glassy Ta3N5, one triplet O2 molecule | PBE0-D3(BJ) on r²SCAN+rVV10 geometries (remark: not checked against measurements; a learned potential made the glass; the search can miss sites where the gas takes an electron or reacts; for the intact gas, which may also react with the glass; in some cells the gas is partly an ion, which semilocal DFT favours, or some of the gas's spin passes to the glass) | E_sol (most stable site, vs. free gas, < 0 if bound, median of 5 cells) 1.01 eV
amorphous Al3O3N, one Kr atom | rev-vdW-DF2 on r²SCAN+rVV10 geometries (remark: not checked against measurements; a learned potential made the glass) | E_sol (most stable site, vs. free gas, < 0 if bound, median of 5 cells) 2.27 eV